First-principles data

| compound | symmetry | case | theory | remark | result |
|---|---|---|---|---|---|
| NaLiNb2O6 | R3 | Cl substituting for O (Cl_O) (site 1 of 2), 1/24 substitution | PBE | - | net spin moment of the cell 1 μB; largest spin moment on one atom 0.373 μB |
| Mg3Pb3S5Se | P3m1 | In substituting for Pb (In_Pb) (site 3 of 3), 1/12 substitution | vdW-DF2 | - | net spin moment of the cell 0.995 μB; largest spin moment on one atom 0.243 μB |
| HfO2 | P4_2/nmc | Y substituting for Hf (Y_Hf), +0.75% biaxial strain in the (001) plane, 1/8 doping | PBEsol | - | net spin moment of the cell 0.931 μB; largest spin moment on one atom 0.047 μB |
| Ba2ScTaO6 | Amm2 | N substituting for O (N_O) (next to 2 Ta), 1/18 substitution | WC | doubtful: the moment doesn't fit the electron count, so bands are partly filled on this k-mesh | net spin moment of the cell 0.557 μB; largest spin moment on one atom 0.294 μB |
| KAlMo2O8 | P-3m1 | neutral missing Mo atom (V_Mo), 36-atom host supercell | vdW-DF-cx | - | net spin moment of the cell 0.000 μB; largest spin moment on one atom 0.881 μB |
| MgCdZnS3 | P3m1 | neutral H interstitial, 24-atom cell | LDA | doubtful | net spin moment of the cell 0.222 μB; largest spin moment on one atom 0.082 μB |
| VNiSi | F-43m | neutral Ni-on-Si antisite, 24-atom cell | PBEsol | - | net spin moment of the cell 2.678 μB; largest spin moment on one atom 0.871 μB |
| In2GaAlN4 | I-4 | neutral In vacancy (site 1 of 2), 32-atom cell | PBEsol | - | net spin moment of the cell 0.998 μB; largest spin moment on one atom 0.164 μB |
| GaAl3N4 | P-43m | neutral missing Al atom (V_Al), 32-atom host supercell | PBE | - | net spin moment of the cell 3 μB; largest spin moment on one atom 0.628 μB |
| LuBi2O4Cl | P4/mmm | neutral missing Bi atom (V_Bi), 32-atom host supercell | PBE | doubtful | net spin moment of the cell 1.889 μB; largest spin moment on one atom 0.229 μB |
| InAl3As4 | R3m | Sn substituting for As (Sn_As) (site 4 of 4), doped with 6.25% tin | r2SCAN | doubtful: the moment doesn't fit the electron count, so bands are partly filled on this k-mesh | net spin moment of the cell 0.556 μB; largest spin moment on one atom 0.183 μB |
| InGaAlSb3 | P3m1 | Si substituting for Al (Si_Al), 1/4 substitution | PBEsol | doubtful | net spin moment of the cell 0.320 μB; largest spin moment on one atom 0.035 μB |
| CrO3 | Ama2 | Ta substituting for Cr (Ta_Cr), doped with 12.5% tantalum | PBE+D3(BJ) | - | net spin moment of the cell 1.001 μB; largest spin moment on one atom 0.481 μB |
| Mg3ZnS3O | Amm2 | neutral missing Mg atom (V_Mg) (next to 2 O), 32-atom host supercell | PBEsol | doubtful | net spin moment of the cell 0.145 μB; largest spin moment on one atom 0.022 μB |
| InAl2Sb2As | P3m1 | neutral missing Sb atom (V_Sb) (next to 3 Al and 1 In), 24-atom host supercell | PBEsol | doubtful: the moment doesn't fit the electron count, so bands are partly filled on this k-mesh | net spin moment of the cell 0.670 μB; largest spin moment on one atom 0.046 μB |
| calcite-type AlBO3 | R-3c | Si substituting for B, 1 in 8 | r2SCAN | - | net spin moment of the cell 1 μB |